Simulation summary

Q: What does rev-vdW-DF2//r2SCAN+rVV10 give for the etch step (*O)2SiF2 + H(g) → (*O)SiF2• + *OH (H• breaking the Si-O back bond, from the O side) on SiO₂ (amorphous, F coverage 4.1 nm⁻²) (initial-state bond distances from one Si at the site: 1.56 and 1.58 Å to F, 1.60 and 1.61 Å to O, with the 1.61 Å bond breaking, surface cell of 1.45 nm²) (remark: not checked against measurements; one patch of a glass that a learned potential made; one site of one small amorphous model; the surface is metastable, as it has a lower form)?
A: The adsorption energy ΔE_ads of the unreacted species (more negative = more strongly bound) is -0.03 eV.

Q: What does rev-vdW-DF2//r2SCAN+rVV10 give for the etch step (*Ge)2(*GeH)GeBr + Br2(g) → (*Ge)2GeBr2 + *GeHBr (Br2 breaking the Ge-Ge dimer bond) on hydrogen-passivated Ge(100)-2×1 surface with one hydrogen atom on each dimer atom (1.28 nm² surface cell) (remark: not checked against measurements)?
A: The adsorption energy ΔE_ads of the unreacted species (more negative = more strongly bound) is -0.50 eV and the relative energy of the product (separated reactants = 0) is -2.09 eV.